Simulation summary

As measured, YAu (Pm-3m) has a = 3.559 Å (CsCl type, 298 K). CsCl-type YAu was studied in r2SCAN, where its unit cell dimension a equals 3.586 Å.
Within r2SCAN+rVV10, wurtzite AlN:O with 6.25% anion-site substitution and 2.08% of cation sites vacant for charge compensation (epitaxial (0001) film, in-plane biaxial strain of -3%, Al47N45O3 supercell) (remark: not checked against measurements) is found to have an a-axis length of 3.011 Å and a lattice constant c of 5.042 Å.
polar orthorhombic (Pca21) Hf0.5Zr0.5O2 with In on 18.8% of the cation sites and compensating vacancies on 4.69% of the O sites (cell and ions relaxed to zero stress, single Hf13Zr13In6O61 SQS cell) was studied in LDA (remark: not checked against measurements; the polar phase is strongly distorted; a more distorted form of the stress-free polar phase is lower), where its a-axis length equals 5.156 Å, its unit-cell dimension along the b axis equals 5.041 Å and its lattice constant c equals 5.046 Å.
Within r2SCAN, wurtzite AlN with 50% Sc on the cation sublattice ((0001) layer biaxially strained by 0%, one Al24Sc24N48 quasirandom cell, no configurational averaging) (remark: not checked against measurements) is found to have an a-axis length of 3.377 Å and a lattice constant c of 4.880 Å.